DFT results

## Si vacancy with added 2 H near the interface of HfO2/SiO2 on Si(001), interface 1 (SiO$_{2}$ on the upper Si(001) face), 3.0 Å into the Si
HSE06 hybrid DFT results
remark: one site in one model; a nearby site is lower; a lower state of another sort isn't counted; not checked against measurements
binding energy (positive if bound) relative to 2 separate atoms of interstitial H 6.5 Å into the Si (Fermi level at the VBM of Si): 3.38 eV
binding energy (positive if bound) relative to 2 separate atoms of interstitial H 6.5 Å into the Si (Fermi level at mid-gap of Si): 4.61 eV